second intermediate in the aqueous cleavage of the Nb-N bond of NbO(OH)2-NHNbO(OH)2 (a cluster model of the oxidised surface of a nitride of Nb) by H3PO4, 3 further explicit waters, etchant at 1 mol/L, a path on which the metal first binds the new group; at this point: with the bond whole and a new group other than water on the metal by ωB97M-V/SMD//B3LYP-D4 -> Wiberg bond order (WBO) of the niobium–nitrogen bond to the leaving group 0.53